DFT results

- Rb3WO3F3 (#146): r2SCAN volume 19 Å³/atom
- Hf2PtS6 (#164), +2% axial strain along [11-20] at fixed cross-section: rVV10 (remark: without LO-TO splitting) top optical phonon 317 cm-1
- Ta2WGeSi5 (#5): OFR2 (remark: doubtful: it includes the strain energy of another functional's geometry) energy of formation -0.3 eV/atom
- W2IrNi (#47): HSE06 (remark: doubtful: it includes the strain energy of another functional's geometry) energy of formation -0.1 eV/atom
- Al3Tl2P3S3 (#6): HSE06 density 4.312 g/cm³, mean distance to the nearest neighbour 2.332 Å, lattice constant a 5.638 Å, lattice constant b 3.931 Å, lattice constant c 11.80 Å, β of the conventional cell 90.54 °
- ordered Sc0.5Al0.5N (#160), (0001) plane strained biaxially by +2%: r2SCAN lowest optical phonon at the zone centre (negative if imaginary) 184.1 cm⁻¹, mean lattice thermal conductivity at 300 K 60.95 W/(m K), lattice thermal conductivity across the c axis at 300 K 68.44 W/(m K), lattice thermal conductivity along the c axis at 300 K 45.98 W/(m K), mean lattice thermal conductivity at 300 K with a single isotope of each element 60.99 W/(m K)
- Li2MgZnAs2 (P-4m2): HSE06 computed band gap 1.8 eV
- HgBe4S5 (#119): HSE06 lowest optical phonon at the zone centre (negative if imaginary) 36.97 cm⁻¹
- Mg2Ag4Si2SeS7 (#6): r2SCAN bulk modulus 58 GPa
- Ti4RuPd (#123), (001) plane strained biaxially by -1%: HISS energy relative to the unstrained cell 2.257 meV/atom, mean in-plane stress, positive in tension -2.659 GPa
- BaCaBeSb2 (Cmc21), at 1 GPa: PET-MAD-S 1.6+D3(BJ) (machine-learned potential) lowest optical phonon at the zone centre (negative if imaginary) 58.08 cm⁻¹
- CaMgFe4O6 (#12): HSE06 volume 11 Å³/atom